Computed values

We ran r²SCAN ΔSCF on r²SCAN+rVV10 geometries on a Cl atom (bonded to Al, and to Si of the surface) of intact adsorbed AlMe2Cl on bare (0001) face of beta-Si3N4 (adsorption density 0.67 nm⁻²) (remark: not checked against measurements; the surface is metastable, as it has a lower form; at best metastable, as a reacted form is lower) and found that its core-level Cl 2p3/2 binding-energy shift (relative to Cl bonded to Al in gaseous AlMe2Cl) is 1.12 eV, its initial-state part of the Cl 2p3/2 shift (relative to Cl bonded to Al in gaseous AlMe2Cl) is 2.72 eV and its final-state (screening) part of the Cl 2p3/2 shift (relative to Cl bonded to Al in gaseous AlMe2Cl) is -1.60 eV.
We ran one-shot HSE06 on r²SCAN+rVV10 orbitals and geometries on a slab model of the tetragonal HfO2 (101) surface (P42/nmc, free-standing, 6 cation layers) (indexed on a 3.6 × 3.6 × 5.2 Å cell, bare, doped with 2 N for O and 1 O vacancy per 45 Å² cell, dopants in the middle layers) (remark: not checked against measurements; the doped film is only metastable) and found that its energy to dissolve nitrogen, consuming NH3 and producing H2O is 2.667 eV per N.
When t-HfO2:Sc (P42/nmc) with 6.25% Sc on the cation sublattice and 1.56% charge-compensating V_O on the O sublattice (lattice-matched to the polar phase's (111) plane under -3% biaxial strain, own minimum-energy orientation, cation disorder from a single Hf30Sc2O63 SQS) is calculated with LDA (remark: not checked against measurements; the tetragonal cell is distorted, and is tetragonal only on average), the shortest lattice parameter of the pseudocubic cell is 5.060 Å, the intermediate pseudocubic lattice parameter is 5.061 Å and the length of the longest pseudocubic cell edge is 5.177 Å.
We ran a collision-limit estimate on r²SCAN-D4//PBE0-D3(BJ) on the gas-phase reaction LaCl3(py) → LaCl3 + pyridine (py: pyridine) (remark: not checked against measurements) and found that its upper-bound log10 k(p→∞) at 200 °C, with k in s⁻¹ is 4.3, its upper-bound log10 k(p→∞) at 300 °C, with k in s⁻¹ is 6.8 and its upper-bound log10 k(p→∞) at 400 °C, with k in s⁻¹ is 8.5.
We ran LAK on r²SCAN geometries on an In atom (bonded to 5 O; 2.52 Å from the defect) at an O vacancy holding one H (charge +1; as H on metal; the missing O was bonded to 3 In; nearest metals In at 2.0 Å, In at 2.2 Å, In at 2.5 Å, Ga at 3.4 Å and In at 3.4 Å) in amorphous InGaO_x (In/Ga = 1/1) (remark: such values missed their lab check, which had only other elements; a learned potential made the glass) and found that its ¹¹⁵In quadrupolar coupling constant C_Q is 232 MHz.
We ran HSE06 on H at an interstitial site in amorphous In-Ga-Zn oxide (In:Ga:Zn = 1:3:6 at. ratio) (simulation cell of 154 atoms, sample ID 1) (remark: a learned potential made the glass; not checked against measurements; the RPA puts such levels lower in energy) and found that its E_CBM − ε(+1/-1) for the lowest-energy site at each q (hydride only at q = -1) is -0.35 eV and its CTL (+1/-1) depth from the CBM, most stable site at each charge is -0.20 eV.
When silicon-doped ZrO2, monoclinic P21/c polymorph, 6.25% cation-site doping (lattice-matched to the polar phase's (001) plane under -2% biaxial strain, own minimum-energy orientation, cation disorder from a single Zr30Si2O64 SQS) is calculated with r²SCAN+rVV10 (remark: not checked against measurements; the monoclinic phase is strongly distorted), the shortest lattice parameter of the pseudocubic cell is 4.948 Å, the intermediate pseudocubic lattice parameter is 5.200 Å and the length of the longest pseudocubic cell edge is 5.438 Å.
When a Zn atom (bonded to 5 O; 3.78 Å from the defect) at an O vacancy holding one H (charge -1; as H on metal; the missing O was bonded to 1 In and 3 Zn; nearest metals Zn at 1.6 Å, Zn at 1.8 Å, In at 2.0 Å, Zn at 2.1 Å and Zn at 3.5 Å) in amorphous In-Ga-Zn oxide (In:Ga:Zn = 1:1:4) is calculated with r2SCAN (remark: not checked against measurements; a learned potential made the glass; it may ionize in a larger cell; metals trap two of the electrons, and in HSE06 such forms are almost never as stable as charge +1; without the cell's charged background, about 0.2 eV higher per unit of positive charge; with the core hole its sign may differ), the initial-state chemical shift of the Zn 1s binding energy from its mean in the defect-free film is 0.12 eV and the Zn 1s BE shift (initial state only, same atom, defective minus pristine) is 0.09 eV.